DFT results

AM05 predicts that the (001) surface of AuBe (P213) (9.3 Å film) has a density of states within about 0.2 eV of the Fermi energy of 0.346 states/eV per atom.
PBEsol gives a (10-10)-oriented ruthenium surface (7.1 Å thick film) a density of states within about 0.2 eV of the Fermi energy of 1.473 states/eV per atom.